An ordered alloy with Fe substituting for 1 of 8 Al atoms in AlN (P63mc, #186) (wurtzite, charge-neutral Al7FeN8 supercell, space group P3m1, (10-10)[-12-10] shear, other stress components relaxed) was studied in r2SCAN, where its bond distance r_Al–N (bond with the largest elongation, shear strain 0%) equals 1.889 Å, its bond distance r_Al–N (bond with the largest elongation, shear strain 1.4%) equals 1.892 Å, its bond distance r_Al–N (bond with the largest elongation, shear strain 3.5%) equals 1.897 Å, its bond distance r_Al–N (bond with the largest elongation, shear strain 7%) equals 1.905 Å, its bond distance r_Al–N (bond with the largest elongation, shear strain 10.5%) equals 1.913 Å and its bond distance r_Al–N (bond with the largest elongation, shear strain 14%) equals 1.922 Å.